Computed values

DFT (PBEsol) run on trigonal BaSr₂MgSi₂O₈ (space group P3̄m1), Ga dopant on a Si site, 1 in 6 finished: calculated maximum gap around the Fermi energy = 4.746 eV, calculated energy of the lowest unoccupied state relative to the highest occupied state = 0.000 eV
DFT (r2SCAN) run on cubic MgIrAgIn (space group F4̄3m) finished: volume = 17 A^3/atom
DFT (r2SCAN) run on IrCo4Ni2 (space group R3m), (11-20) surface, 3.8 Å film finished: WF = 4.3 eV
r2SCAN+D3(BJ)-ATM run on trigonal CsCdTlCl₆ (space group P312), (112̄0) surface plane, 10.2 Å film finished: ionization potential (IP) = 7.5 eV
r2SCAN+D3(BJ) run on Ta2Sn3SSe9 (space group P1), neutral Se vacancy (site 9 of 9), 30-atom cell finished: average displacement of first-nearest-neighbor atoms away from the defect site = 0.056 Å, largest host-atom relaxation distance = 0.508 Å
DFT (r2SCAN) run on orthorhombic HfZrBi (space group Pnma), (100) surface plane, 11.2 Å film finished: mean distance to the closest neighbouring atom = 2.963 Å, slab thickness d between the centres of the outermost atoms = 9.498 Å, minimum nearest-neighbour distance = 2.874 Å
DFT (PBEsol) run on hexagonal Sr₃PdSn₃Bi₂ (space group P6̄2m), (101̄0) surface plane, 21.2 Å film finished: specific surface energy = 0.5 J m⁻²
DFT (PBEsol) run on monoclinic Y₆CoCu₅ (space group C2/m), Ni dopant on a Cu site (site 2 of 3), 1 in 10 finished: substitution energy = -0.2 eV